{"formula": "NaHf3N4", "sg": "P6_3mc", "case": "(0001) slab", "xc": "r2SCAN", "E_surf [J m⁻²]": 0.9}
{"formula": "silver bismuth sulfide", "sg": "P4/mmm", "case": "(1 0 0) slab", "xc": "r²SCAN+rVV10", "remark": "perhaps lowered by a distortion", "E_surf [J m⁻²]": 0.4}
{"formula": "MnFeSi2", "sg": "P2_1", "case": "(0 2 1) slab", "xc": "r2SCAN", "E_surf [J m⁻²]": 1.9}
{"formula": "LiNbO3-type magnesium metastannate", "case": "(10-14) slab", "xc": "r2SCAN", "remark": "may be polar", "E_surf [J m⁻²]": 2.0}
{"formula": "Pt3Ge", "sg": "Imma", "case": "(3 1 0) slab", "xc": "r2SCAN", "E_surf [J m⁻²]": 1.5}
{"formula": "Tl2WO6", "sg": "P321", "case": "(01-11) slab", "xc": "r2SCAN", "E_surf [J m⁻²]": 0.8}
{"formula": "AuHf8C4PBr7", "sg": "Cm", "case": "(0 0 1) slab", "xc": "r2SCAN", "E_surf [J m⁻²]": 0.1}
{"formula": "ThCN", "sg": "C2/m", "case": "(2 0 -1) slab", "xc": "r2SCAN", "E_surf [J m⁻²]": 0.9}
{"formula": "CaTbGe3", "sg": "Pmmn", "case": "(0 0 1) slab", "xc": "r2SCAN", "E_surf [J m⁻²]": 0.5}
{"formula": "ZnB6N6", "sg": "Pmm2", "case": "(010) surface", "xc": "r2SCAN", "E_surf [J m⁻²]": 0.1}
{"formula": "Ni21B20", "sg": "C2/m", "case": "(0 0 1) slab, spin-paired calculation", "xc": "r2SCAN", "E_surf [J m⁻²]": 1.4}
{"formula": "WSi", "sg": "P4/mmm", "case": "(1 1 0) slab", "xc": "r2SCAN", "E_surf [J m⁻²]": 2.5}
{"formula": "UNF3", "sg": "R-3c", "case": "(12-32) surface", "xc": "r²SCAN+rVV10", "E_surf [J m⁻²]": 0.7}
{"formula": "Zn2Ti3O8", "sg": "P2_1/c", "case": "(0 1 0) slab", "xc": "r2SCAN", "E_surf [J m⁻²]": 1.1}
{"formula": "Ca2SnTe3", "sg": "P-3m1", "case": "(01-12) slab", "xc": "r²SCAN+rVV10", "E_surf [J m⁻²]": 0.4}
{"formula": "CoRuP2", "sg": "P6_3/mmc", "case": "(10-14) slab, spin-paired calculation", "xc": "r2SCAN", "remark": "perhaps lowered by a distortion", "E_surf [J m⁻²]": 1.0}
{"formula": "SrCuAl3", "sg": "I4mm", "case": "(1 1 2) slab", "xc": "r2SCAN", "E_surf [J m⁻²]": 1.0}
{"formula": "Ta2Ga2C", "sg": "P6_3/mmc", "case": "(10-11) slab", "xc": "r²SCAN+rVV10", "E_surf [J m⁻²]": 2.2}
{"formula": "Be2GeSiN4", "sg": "I-4", "case": "(110) surface", "xc": "r2SCAN", "E_surf [J m⁻²]": 2.5}
{"formula": "BaPdO2", "sg": "Cmcm", "case": "(1 1 0) slab", "xc": "r2SCAN", "E_surf [J m⁻²]": 0.5}
{"formula": "Pt6AlSi2", "sg": "P-62m", "case": "(20-21) slab", "xc": "r2SCAN", "E_surf [J m⁻²]": 1.5}
{"formula": "Ac3P2S", "sg": "Immm", "case": "(0 0 1) slab", "xc": "r²SCAN+rVV10", "E_surf [J m⁻²]": 1.1}
{"formula": "TlMg7RhSn15O40", "sg": "P1", "case": "(1 2 0) slab", "xc": "r2SCAN", "E_surf [J m⁻²]": 0.9}
{"formula": "Ti2W", "sg": "P-3m1", "case": "(21-30) slab", "xc": "r2SCAN", "E_surf [J m⁻²]": 2.4}